Computed values

Within PET-OMat-S (machine-learned potential), In<sub>4</sub>GaAsBi<sub>4</sub> (R3m, No. 160) (remark: without LO-TO splitting) is found to have a highest zone-center phonon of 185 cm⁻¹.